Simulation summary

Compound	Symmetry	Case	Theory	Result
AcAgOSe	P4/nmm	-	HSE06 hybrid DFT	calculated minimum direct band gap 1.969 eV
Li₅CuO₄	C2/m	ε_biax = -1.5% in the (100) plane	HSE06 hybrid DFT	lowest optical phonon frequency at Γ (imaginary shown as negative) 263.1 cm^-1